According to r²SCAN+rVV10, Cs4Rb2BiSb in P-6m2 has an energy offset between the first and second valence bands of 0.03 eV. At the DFT (r2SCAN) level, CaZn2GaAl in I-4m2 shows a real permittivity ε′ at 633 nm of 3.3 and an imaginary permittivity ε″ at 633 nm of 24. At the DFT (r2SCAN) level, monoclinic Np2Mo3Si4 in P2_1/c, monoclinic shows a plasma energy ħω_p of 2.02 eV, a root-mean-square Fermi velocity of 2.18 ×10⁵ m/s, a ρλ of 28.7 ×10⁻¹⁶ Ω m², a minimum plasma frequency of 1.79 eV, an ωp,max of 2.22 eV and a ρλ along the most favorable axis of 24.7 ×10⁻¹⁶ Ω m². According to DFT (r2SCAN), rhombohedral Sc3ZnN in R-3c, rhombohedral has a formation energy of -1.1 eV/atom.